titanium niobium nitride Ti4NbN4 in I4/m; GGA-PBEsol; mass density: 6.01 g/cm³; ΔE vs. competing phases: 27 meV atom⁻¹; DOS at the Fermi level: 0.49 per eV per atom
Pt-Zn-Ga compound Pt3Zn2Ga in Pmmm; optB86b-vdW; cell volume per atom: 14.5 A^3/atom